{"formula": "surface-fluorinated monoclinic HfO2(001) bearing 7.6 bridging fluorine atoms per square nanometer", "case": "O atom (bonded to C, and to Hf of the surface; accepting an H bond from O) of intact adsorbed hexafluoroacetylacetone (enol), coverage 0.95 per nm²", "xc": "r2SCAN on r2SCAN+rVV10 geometries", "remark": "one of several forms of this termination; the surface is metastable, as it has a lower form; at best metastable, as a reacted form is lower", "initial-state Bader charge of O (no core hole) [e]": -1.24, "final-state Bader charge of O, including the core-hole charge [e]": -0.72, "Bader electrons gained by the adsorbate upon core-hole creation (overestimates the charge transfer)": 0.23}
{"formula": "ordered Hf0.5Zr0.5O2", "sg": "#7", "case": "V_{O}-La_{Hf} associate, polar orthorhombic phase, Hf and Zr in alternate (001) planes, charge +1, on the O site with 2 Hf at 2.04 to 2.13 Å and 1 Zr at 2.17 Å", "xc": "r2SCAN meta-GGA", "Bader effective charge of an individual O atom at a distance of 2.4 Å from the defect center [e]": -1.32, "2-atom average of the O net atomic charge (Bader) at 2.5 Å from the defect center [e]": -1.35, "Bader effective charge of an individual O atom at a distance of 2.7 Å from the defect center [e]": -1.30, "Bader effective charge of an individual O atom at a distance of 2.8 Å from the defect center [e]": -1.32, "Bader effective charge of an individual O atom at a distance of 2.9 Å from the defect center [e]": -1.34, "Bader effective charge of an individual Hf atom at a distance of 3.0 Å from the defect center [e]": 2.60}